Calculations on V-phase Sc₂AlSi₂ with r2SCAN yield a bulk modulus B_0 of 108 GPa.
With r2SCAN, we obtain for TaNb2Ga2 (P4/mbm) an imaginary part of the interband dielectric function at 0.5 eV of 43, an imaginary part of the interband dielectric function at 0.75 eV of 38, an imaginary part of the interband dielectric function at 1 eV of 28, an imaginary part of the interband dielectric function at 1.25 eV of 27, an imaginary part of the interband dielectric function at 1.5 eV of 25 and an imaginary part of the interband dielectric function at 2 eV of 19.